Within BLYP, VIr₃ intermetallic (No. 194) is found to have a calculated E_gap of 0.0 eV.